baddeleyite-type HfO2, N interstitial complexed with a substitutional Ti impurity at the Hf site (N_i–Ti_Hf), μ_tot(q = +1) = 0 μB, μ_tot(q = 0) = 1 μB, q = +1 in a metastable atomic configuration; r2SCAN (remark: one charge is never the lowest (negative U)); mass-weighted displacement ΔQ between charge states +1 and 0: 2.42 amu^½ Å; max. atomic displacement, +1/0: 0.19 angstrom